{"formula": "Ca2Ti5O12", "sg": "P-1", "xc": "r²SCAN", "net moment [μB per atom]": 0.00}